First-principles data

- In4Bi2SbSe in I-42m: SevenNet-0 (machine-learned potential) bulk modulus 33 GPa
- CaLaAsTe in R3m: DFT (r2SCAN) (remark: without LO-TO splitting) highest optical phonon frequency at Γ 203 1/cm
- Ti$_{2}$CSi MAX phase, under biaxial strain of +1.5% in the (0001) plane: DFT (r2SCAN) average volume per atom 13.1 Å^3/atom
- PdAg$_{2}$ in P$\bar{3}$m1, in the PdZn$_{2}$ lattice: hybrid DFT (HSE06) DOS within ~0.2 eV of E$_{F}$ 0.231 states/eV per atom, ⟨v$_{F}$⟩ 12.22 10⁵ m/s
- MgCdSe$_{2}$ in R3m, uniaxially strained by -1.2% along [0001]: hybrid DFT (HSE06) average strain perpendicular to the loading direction 0.338 %
- LuLiSSe in R$\bar{3}$m: DFT-PBEsol min. optical phonon freq. at Γ (imag. as negative) 60.78 1/cm, ε$_{∞}$ (isotropic average) 6.589, direction-averaged n(0) 2.567, birefringence (n$_{e}$ − n$_{o}$) -0.095
- PtNi$_{3}$ in R$\bar{3}$m, shear strain of +1.5% between the [1$\bar{1}$00] and [0001] directions: DFT (r2SCAN) magnetic moment per atom 0.65 μ_B/atom; vs measured: unstrained Ni0.75Pt0.25 (alloy): saturation moment per atom = 0.44 μB
- LuSc$_{3}$S$_{3}$O$_{4}$ in Amm2: DFT-PBEsol static ε$_{r}$ 30.6
- Cr$_{6}$O in P$\bar{3}$1m: hybrid DFT (HSE06) min. optical phonon freq. at Γ (imag. as negative) 84.44 1/cm
- Ba$_{2}$V$_{3}$O$_{9}$ in P2$_{1}$, uniaxial [001] strain of +2.25%, laterally clamped: HSEsol computed energy gap 2.68 eV
- Hf$_{2}$AlSiGe in Imm2: r2SCAN+SOC average volume per atom 17.1 Å^3/atom
- Ca$_{2}$La$_{4}$Ge$_{2}$ON in I4/mmm: DFT-PBEsol min. optical phonon freq. at Γ (imag. as negative) 16.94 1/cm